Calculated properties

## gaseous GaH2(SMe2), name: (dimethyl sulfide)dihydridogallium
ωB97M-V//ωB97X-D3(BJ) results
remark: not checked against measurements
adiabatic electron affinity (anion is a weakly bound complex of fragments): 0.87 eV

## gaseous HfMe(NMe2), name: (dimethylamido)(methyl)hafnium
CCSD(T)//ωB97X-D3(BJ) results
remark: not checked against measurements; the spin-orbit correction may lower a closed shell slightly too much; more diffuse functions might bind the anion more
adiabatic electron affinity: 0.15 eV

## gaseous AlMe2(NHtBu), name: (tert-butylamido)dimethylaluminium
B2GP-PLYP-D3(BJ)//ωB97X-D3(BJ) results
remark: not checked against measurements; the ion is at best metastable
adiabatic electron affinity: -0.29 eV
vertical detachment energy (VDE) of the anion: 0.41 eV

## gaseous Ru(OMe)3, name: trimethoxoruthenium
ωB97M-V//ωB97X-D3(BJ) results
remark: not checked against measurements; a ground state's spin is unsure
adiabatic electron affinity: 1.36 eV
vertical detachment energy (VDE) of the anion: 1.94 eV

## gaseous AgCl(PMe3), name: chloro(trimethylphosphine)silver
B2GP-PLYP-D3(BJ)//ωB97X-D3(BJ) results
remark: not checked against measurements; the ion is at best metastable; a dipole-bound anion wouldn't show in this basis
adiabatic electron affinity: -0.18 eV

## gaseous MoCl2(PMe3), name: dichloro(trimethylphosphine)molybdenum
B2GP-PLYP-D3(BJ)//ωB97X-D3(BJ) results
remark: not checked against measurements; a ground state's spin is unsure
adiabatic electron affinity: 0.81 eV
vertical detachment energy (VDE) of the anion: 1.53 eV

## gaseous TiCl(NEtMe), name: chloro(ethylmethylamido)titanium
ωB97M-V//ωB97X-D3(BJ) results
remark: not checked against measurements
adiabatic electron affinity (anion optimises to a rearranged structure): 0.74 eV

## gaseous SnMe3(OH), name: hydroxotrimethyltin
CCSD(T)//ωB97X-D3(BJ) results
remark: not checked against measurements; the ion is at best metastable
adiabatic electron affinity: -0.38 eV
vertical detachment energy (VDE) of the anion: 1.02 eV

## gaseous BMeCl2, name: dichloro(methyl)borane
PBE0-D3(BJ)//ωB97X-D3(BJ) results
remark: not checked against measurements; the ion is at best metastable
adiabatic electron affinity: 0.12 eV
vertical detachment energy (VDE) of the anion: 1.23 eV

## gaseous TiCl3(OMe2), name: trichloro(dimethyl ether)titanium
ωB97M-V//ωB97X-D3(BJ) results
remark: not checked against measurements
adiabatic electron affinity: 1.56 eV

## gaseous CF3CF(CF2)CN
ωB97M-V//ωB97X-D3(BJ) results
remark: not checked against measurements
EA (adiabatic, highly elongated anion geometry): 2.80 eV

## gaseous InH3(NHMe2), name: (dimethylamine)trihydridoindium
r2SCAN-D4//ωB97X-D3(BJ) results
remark: not checked against measurements; the ion is at best metastable; a dipole-bound anion wouldn't show in this basis
adiabatic electron affinity (anion is a weakly bound complex of fragments): 0.02 eV